Simulation summary

tetragonal MgIn16Ge7Te32 (100) (I-4, tetragonal)
functional: r2SCAN meta-GGA
remark: perhaps lowered by a distortion
surface energy: 0.25 J/m²

cubic AgCdSb (100) (F-43m, cubic)
functional: r2SCAN meta-GGA
surface energy: 0.42 J/m²

monoclinic Rb3BP2 (001) (C2/c, monoclinic)
functional: r²SCAN+rVV10
surface energy: 0.34 J/m²

CsGaSe3 (P21/c)
functional: DFT (PBEsol)
bulk modulus B0: 11 GPa

hexagonal VAs (P6_3/mmc, hexagonal)
functional: r²SCAN+rVV10
shear modulus G: 82 GPa
elastic modulus (E): 198 GPa

orthorhombic La2TiO5 (210)
functional: r2SCAN meta-GGA
surface energy: 0.66 J/m²

monoclinic CaAl2O4 (P2_1, monoclinic)
functional: HSE06 with spin-orbit coupling
calculated VBM–CBM gap: 6.02 eV

BaAgP (P63/mmc), neutral Ag vacancy
functional: r2SCAN meta-GGA
ΔM_tot per vacancy: 0.00 μ_B

RbAuTe (Pmma)
functional: r2SCAN meta-GGA
formation energy from the elements: -0.80 eV/atom

orthorhombic Mg2Pt5Ge (Pbam, orthorhombic)
functional: r2SCAN meta-GGA
average volume per atom: 15.0 Å³ per atom

tetragonal Ta4W (121) (I4/m, tetragonal)
functional: r2SCAN meta-GGA
work function φ: 4.82 eV

orthorhombic AgTa3O8 (Ibam, orthorhombic)
functional: HSE06 hybrid DFT
average volume per atom: 11.1 Å³ per atom